Simulation summary

When As2SeSBr2 (space group Pm) is calculated with HSE03 (remark: doubtful: it includes the strain energy of another functional's geometry), the energy of mixing from AsSeBr and AsSBr in the P21/m structure is 3.362 meV/atom.